DFT (r2SCAN) predicts that cubic Co₂MnLi in Fm-3m has a maximum local moment m_max of 2.93 μ_B, a volume magnetization μ0M of 0.00 T, an unsigned degree of spin polarisation at EF of 0.0 % and a min(E_non-FM) − EFM of -18 meV per magnetic atom.
DFT (r2SCAN) predicts that rhombohedral ZrMnO₃ in R3c has a maximum local moment m_max of 4.09 μ_B, a volume magnetization μ0M of 0.00 T and a min(E_non-FM) − EFM of -48 meV per magnetic atom.
r²SCAN+U predicts that VW(BO3)2 in R-3 has a maximum local moment m_max of 1.66 μ_B, a volume magnetization μ0M of 0.61 T and a min(E_non-FM) − EFM of 6 meV per magnetic atom.
DFT (r2SCAN) gives Cs2NiO3 in C2/m a maximum local moment m_max of 1.86 μ_B, a volume magnetization μ0M of 0.00 T and a min(E_non-FM) − EFM of -5.1 meV per magnetic atom.
r²SCAN+U predicts that LiMn2F6 in P42nm has a maximum local moment m_max of 4.14 μ_B, a volume magnetization μ0M of 0.00 T and a min(E_non-FM) − EFM of -12 meV per magnetic atom.
r²SCAN+U gives orthorhombic Ni₈Rb₉O₁₇ in Imm2 a maximum local moment m_max of 0.92 μ_B, a volume magnetization μ0M of 0.15 T and a min(E_non-FM) − EFM of 1 meV per magnetic atom.
r²SCAN+U predicts that rhombohedral Al₃Fe₄CoO₁₂ in R3 has a maximum local moment m_max of 3.93 μ_B, a volume magnetization μ0M of 0.00 T and a min(E_non-FM) − EFM of -133 meV per magnetic atom.
DFT (r2SCAN) gives Fe5Co3P4 in Pm a maximum local moment m_max of 2.57 μ_B, a volume magnetization μ0M of 0.86 T, an unsigned degree of spin polarisation at EF of 46 % and a min(E_non-FM) − EFM of 37 meV per magnetic atom.
DFT (r2SCAN) gives orthorhombic NiCu₂O₄ in Pmma (remark: the magnetic order is undecided) a maximum local moment m_max of 0.78 μ_B, a volume magnetization μ0M of 0.34 T and an unsigned degree of spin polarisation at EF of 88 %.
DFT (r2SCAN) gives orthorhombic RuNpB₄ in Pbam (remark: the magnetic order is undecided) a maximum local moment m_max of 3.09 μ_B, a volume magnetization μ0M of 0.69 T and an unsigned degree of spin polarisation at EF of 43 %.
DFT (r2SCAN) predicts that hexagonal potassium ruthenate in P-62m has a maximum local moment m_max of 0.81 μ_B, a volume magnetization μ0M of 0.00 T and a min(E_non-FM) − EFM of -79.2 meV per magnetic atom.
r²SCAN+rVV10 predicts that orthorhombic FeMnCsS₃ in C222₁ has a maximum local moment m_max of 4.14 μ_B, a volume magnetization μ0M of 0.00 T and a min(E_non-FM) − EFM of -305 meV per magnetic atom.
r²SCAN+rVV10 gives tetragonal Hf₂PdTe₂ in I4/mmm (remark: the magnetic order is undecided) a maximum local moment m_max of 0.24 μ_B, a volume magnetization μ0M of 0.00 T, an unsigned degree of spin polarisation at EF of 0.0 % and a min(E_non-FM) − EFM of -2.6 meV per magnetic atom.
DFT (r2SCAN) gives orthorhombic Fe₂KCsS₄ in Cmc2₁ a maximum local moment m_max of 3.27 μ_B, a volume magnetization μ0M of 0.00 T and a min(E_non-FM) − EFM of -601 meV per magnetic atom.
When Cs2MnCl4 (α (low-temperature, K2NiF4 type), I4/mmm) is measured, the ordered moment is 4.9 μB (for Mn, 4.2 K, neutron diffraction). DFT-PBE gives monoclinic cesium tetrachloromanganate(II) in P2₁/m a maximum local moment m_max of 4.13 μ_B, a volume magnetization μ0M of 0.00 T and a min(E_non-FM) − EFM of -1 meV per magnetic atom.
DFT (r2SCAN) gives cubic IrCoMnSb in F-43m a maximum local moment m_max of 3.86 μ_B, a volume magnetization μ0M of 1.17 T, an unsigned degree of spin polarisation at EF of 100 % and a min(E_non-FM) − EFM of 181 meV per magnetic atom.